Simulation summary

## B₄N₃P (Amm2), P-site Se (Se_P), 1 out of 8
LDA results
remark: doubtful: it includes the strain energy of another functional's geometry
ΔE_sub: 3.41 eV

## ScNbP (Pnma)
r2SCAN results
formation energy from the elements: -1.16 eV/atom

## Y7Pd2S2, (010) film, about 15 Å thick (on the ordered crystal's own axes), with Bi for the outermost Y
PBEsol results
average nearest-neighbour interatomic distance: 2.760 Å
out-of-plane distance between the outermost atoms: 14.71 Å
nearest-neighbour distance from a substitution site to the rest of the slab: 2.775 Å

## Mg₂Sc₂Pd (I4/mmm), (110) surface plane, slab thickness = 6.9 Å
r2SCAN results
calculated E_gap: 0.00 eV

## Mg₅Ni (P6̄2m), neutral Mg on the Ni site (Mg_Ni), 36-site supercell
r2SCAN results
DOS within ~0.4 eV of E_F: 0.385 states/eV per atom

## FrAgF₅ (C2/m), (100) surface plane, slab thickness = 8.9 Å
HISS results
DOS within ~0.2 eV of E_F: 0.059 states/eV per atom

## La₃SnSb₂ (Immm), neutral Sn monovacancy (V_Sn), 30-site supercell
r2SCAN results
mean outward NN displacement Δr around the defect: 0.184 Å
largest host-atom relaxation distance: 0.218 Å

## Ba₂ZrPdO₆ (Fm3̄m), neutral Zr monovacancy (V_Zr), 40-site supercell
PBE0 results
calculated HOMO-LUMO energy gap ΔE_HL: 0.000 eV
cell spin magnetic moment: 4 Bohr magnetons
largest local spin magnetic moment μ_spin: 0.464 Bohr magnetons

## Sr₂MgZn, (110)-oriented film, ca. 14 Å thick, in the ordered crystal's own setting
r2SCAN results
DOS within ~0.2 eV of E_F: 0.814 states/eV per atom

## K₂HOCl (P2₁/m)
SevenNet-0 (machine-learned potential) results
formation energy from the elements: -1.64 eV/atom

## In₂Al₃Sb₅ (Cm), In-site Hg (Hg_In), 1 out of 6
PET-OMat-S (machine-learned potential) results
ΔE_sub: 0.64 eV

## Rb₂AgRhCl₆ (Fm3̄m), (110) surface plane, slab thickness = 7.0 Å
HSE06 results
EA: 4.87 eV

## antifluorite dimagnesium germanide, Mg-site Hf (Hf_Mg), 1 out of 16
SCAN results
remark: doubtful: the moment doesn't fit the electron count, so bands are partly filled on this k-mesh
calculated widest band gap in the vicinity of the Fermi level: 0.488 eV
calculated HOMO-LUMO energy gap ΔE_HL: 0.000 eV
measured: undoped Mg2Ge (Fm-3m): band gap = 0.57 eV (0 K, indirect)

## Zr₄Ni₇Ge₆ (Im3̄m), neutral Zr monovacancy (V_Zr), 34-site supercell
r2SCAN results
mean outward NN displacement Δr around the defect: -0.071 Å
largest host-atom relaxation distance: 0.122 Å

## SnWO₅ (C2), Sn-site In (In_Sn), 1 out of 4
r2SCAN results
cell spin magnetic moment: 0.999 Bohr magnetons
largest local spin magnetic moment μ_spin: 0.727 Bohr magnetons

## MgY₂Cd₄ (C2/m)
r2SCAN results
average distance d_avg from Cd to the 5 nearest atoms: 2.908 Å

## ScNi₂P₂ (P3̄m1)
HSE06 results
DOS within ~0.4 eV of E_F: 0.526 states/eV per atom

## YAgAl₄Ge₂ (R3̄m), (101̄0) surface plane, slab thickness = 6.1 Å
LDA results
DOS within ~0.2 eV of E_F: 0.447 states/eV per atom

## CaCu₄Sb₂ (P4₂/mnm)
PBEsol results
volume per atom: 17.6 Å3/atom

## BaIn₂Ga (Amm2), (010) surface plane, slab thickness = 12.6 Å
HSE06 results
E_vac − E_F: 3.37 eV

## Ga₅AlAsSb₅ (P3m1), neutral Sb monovacancy (V_Sb) (site 4 of 5), supercell size: 36 atoms, reference: pure elements
r2SCAN results
remark: doubtful
defect formation enthalpy ΔH_f: 3.66 eV

## Sc₂HfIn (P4/mmm), (110) surface plane, slab thickness = 6.9 Å
HSE06 results
DOS within ~0.2 eV of E_F: 0.872 states/eV per atom

## SnPt₃Se₈ (C2/m), neutral Pt interstitial (Ptᵢ), supercell size: 24 atoms, reference: pure elements
vdW-DF-cx results
remark: doubtful: it includes the strain energy of another functional's geometry
defect formation enthalpy ΔH_f: 1.68 eV

## KTlSe₂ (I4/mcm)
HSE06 results
calculated E_gap: 1.97 eV